rhombohedral In3Al2N2P3(11-20) surface in R3m, 7.6 Å slab by PET-OMat-S (machine-learned potential) → surface energy 0.7 J/m²